Computed values

Compound; Space group; System; Theory; Remark; Result
Ta; Im-3m; randomly located nitrogen interstitial defects (N_i), 6.0 per 100 lattice sites; PBEsol; -; "RMS atomic displacement from lattice sites 0.16 Å; largest principal strain against the perfect crystal at equal volume (in any cell, uncertain by up to 2 points) 0.9 %; average CN (interstitial–Ta) 6"
NiAl; Pm-3m; randomly located oxygen interstitial defects (O_i), 6.1 per 100 lattice sites; PBEsol; not fully relaxed; "RMS atomic displacement from lattice sites 0.18 Å; largest principal strain against the perfect crystal at equal volume (in any cell, uncertain by up to 2 points) 0.5 %; average CN (interstitial–Al) 2.2; average CN (interstitial–Ni) 2"
Ta2N; P-3m1; randomly placed S atoms on N sites, 3.0 per 100 lattice sites, or 9% of the N sites; PBEsol; -; "RMS atomic displacement from lattice sites 0.09 Å; largest principal strain against the perfect crystal at equal volume (in any cell, uncertain by up to 2 points) 0.6 %"
CaSi; Cmcm; randomly distributed Ca vacancies, 6.2 per 100 lattice sites, or 12% of the Ca sites; PBEsol; -; "RMS atomic displacement from lattice sites 0.12 Å; largest principal strain against the perfect crystal at equal volume (in any cell, uncertain by up to 2 points) 0.8 %"
RhAl; Pm-3m; randomly located carbon interstitial defects (C_i), 2.8 per 100 lattice sites; PBEsol; a cell changed shape, which a film might not allow; "RMS atomic displacement from lattice sites 0.11 Å; largest principal strain against the perfect crystal at equal volume (in any cell, uncertain by up to 2 points) 3.5 %; average CN (interstitial–Al) 2; average CN (interstitial–Rh) 3.9"
NbSi2; P6_222; Nb randomly substituted for Si, 12.2 per 100 lattice sites, or 18% of the Si sites; PBEsol; -; "RMS atomic displacement from lattice sites 0.20 Å; largest principal strain against the perfect crystal at equal volume (in any cell, uncertain by up to 2 points) 2.1 %"
V3Si; Pm-3n; randomly distributed V vacancies, 6.2 per 100 lattice sites, or 8% of the V sites; PBEsol; -; "RMS atomic displacement from lattice sites 0.10 Å; largest principal strain against the perfect crystal at equal volume (in any cell, uncertain by up to 2 points) 0.7 %"
CoSi2; Fm-3m; B randomly substituted for Si, 2.9 per 100 lattice sites, or 4% of the Si sites; PBEsol; -; "RMS atomic displacement from lattice sites 0.19 Å; largest principal strain against the perfect crystal at equal volume (in any cell, uncertain by up to 2 points) 0.7 %"